At the r2SCAN+rVV10 level, tetragonal TlHo$_3$(AsO$_4$)$_4$ [P$\bar{4}$m2] shows an electron effective mass for density of states calculations of 0.48 m₀, a hole DOS mass of 6.53 m₀, a smallest splitting between the lowest and next conduction bands near the conduction band minimum of 2.72 eV, an electron effective mass in the lightest direction of 0.41 m₀, an effective electron mass m$_n$* in the direction of largest mass of 0.75 m₀ and an energy separation between the CBM and the opposite-spin conduction band edge of 0.00 eV.